DFT results

* gaseous MoCl3Br2⁻, anion of: dibromotrichloromolybdenum: ωB97M-V//ωB97X-D3(BJ) spin multiplicity of the ground state 3
* gaseous Os(OH)4⁻, anion of: tetrahydroxoosmium: ωB97M-V//ωB97X-D3(BJ) spin multiplicity of the ground state 4
* gaseous Pt(cyclo[CH2CH2CHCHCH2CHCHCH])(CH3)2: ωB97M-V//ωB97X-D3(BJ) ground-state spin multiplicity 2
* gaseous SnMe3: ωB97M-V//PBE0-D3(BJ) ground-state spin multiplicity 2
* gaseous SiF2(NMe2)⁺, cation of: (dimethylamido)difluorosilicon: ωB97M-V//ωB97X-D3(BJ) spin multiplicity of the ground state 1
* gaseous SiMe(vinyl), name: methyl(vinyl)silicon: ωB97M-V//ωB97X-D3(BJ) spin multiplicity of the ground state 1
* gaseous Rh(NH3), name: amminerhodium: ωB97M-V//ωB97X-D3(BJ) spin multiplicity of the ground state 2
* gaseous AlMe(NH2)⁻, anion of: amido(methyl)aluminium: ωB97M-V//ωB97X-D3(BJ) spin multiplicity of the ground state 1
* gaseous GeH2I⁺, cation of: iodogermyl radical: ωB97M-V//ωB97X-D3(BJ) spin multiplicity of the ground state 1
* gaseous Ru(CO)2, name: dicarbonylruthenium: ωB97M-V//ωB97X-D3(BJ) spin multiplicity of the ground state 1
* gaseous CoOI, name: iodooxocobalt: ωB97M-V//ωB97X-D3(BJ) spin multiplicity of the ground state 5
* gaseous FeH⁺, cation of: iron monohydride: ωB97M-V//ωB97X-D3(BJ) spin multiplicity of the ground state 5
* gaseous ZrMeF⁻, anion of: fluoro(methyl)zirconium: ωB97M-V//ωB97X-D3(BJ) spin multiplicity of the ground state 2
* gaseous Mo(OH)2F2: ωB97M-V//ωB97X-D3(BJ) ground-state spin multiplicity 3
* gaseous Zr(MeCp)2(OMe)⁺, cation of: methoxobis(methylcyclopentadienyl)zirconium: ωB97M-V//ωB97X-D3(BJ) spin multiplicity of the ground state 1
* gaseous Co(allyl)(CO)⁻, anion of: (allyl)(carbonyl)cobalt: ωB97M-V//ωB97X-D3(BJ) spin multiplicity of the ground state 2
* gaseous IrCp(CO)(SMe2): ωB97M-V//PBE0-D3(BJ) ground-state spin multiplicity 1
* gaseous ReEt(CO)5: ωB97M-V//PBE0-D3(BJ) ground-state spin multiplicity 1
* gaseous TaO⁻, anion of: tantalum monoxide: ωB97M-V//ωB97X-D3(BJ) spin multiplicity of the ground state 3
* gaseous CdCl: ωB97M-V//PBE0-D3(BJ) ground-state spin multiplicity 2
* gaseous ScS⁻, anion of: scandium monosulfide: ωB97M-V//ωB97X-D3(BJ) spin multiplicity of the ground state 1
* gaseous Ga(MeCp)Me⁺, cation of: methyl(methylcyclopentadienyl)gallium: ωB97M-V//ωB97X-D3(BJ) spin multiplicity of the ground state 1
* gaseous FeBr2(CO)4, name: dibromotetracarbonyliron: ωB97M-V//ωB97X-D3(BJ) spin multiplicity of the ground state 1
* gaseous Ag(NEtMe): ωB97M-V//PBE0-D3(BJ) ground-state spin multiplicity 1
* gaseous CoBr(CO)3⁻, anion of: bromotricarbonylcobalt: ωB97M-V//ωB97X-D3(BJ) spin multiplicity of the ground state 2
* gaseous MnOF, name: fluorooxomanganese: ωB97M-V//ωB97X-D3(BJ) (remark: spin-contaminated) spin multiplicity of the ground state 5
* gaseous PdCp(NH2)⁻, rearranged, anion of: amido(cyclopentadienyl)palladium: ωB97M-V//ωB97X-D3(BJ) spin multiplicity of the ground state 2
* gaseous Pd(O2CH)⁻, rearranged, anion of: (formato)palladium: ωB97M-V//ωB97X-D3(BJ) spin multiplicity of the ground state 1
* gaseous IrMeF, name: fluoro(methyl)iridium: ωB97M-V//ωB97X-D3(BJ) (remark: a ground state's spin is unsure) spin multiplicity of the ground state 2
* gaseous NiCl2⁺, cation of: nickel dichloride: ωB97M-V//ωB97X-D3(BJ) (remark: a ground state's spin is unsure; spin-contaminated) spin multiplicity of the ground state 2
* gaseous SiMe2: ωB97M-V//PBE0-D3(BJ) ground-state spin multiplicity 1
* gaseous Al(acac), name: (acetylacetonato)aluminium: ωB97M-V//ωB97X-D3(BJ) spin multiplicity of the ground state 1